First-principles data

compound & system & functional & remark & ⁶⁷Zn quadrupole coupling constant (C_Q) [MHz] \\
\hline
underdense amorphous InGaZnO$_{4}$ of density 4.75 g/cm³ & Zn atom (bonded to 4 O; 3.67 Å from the defect) at interstitial H (charge -1; as H on metal; nearest metals Ga at 1.6 Å, Ga at 2.0 Å, Ga at 2.8 Å, Zn at 3.3 Å and In at 3.4 Å) & LAK on r2SCAN geometries & such values missed their lab check; a learned potential made the glass; usually not the lowest form at this charge & 31.9 \\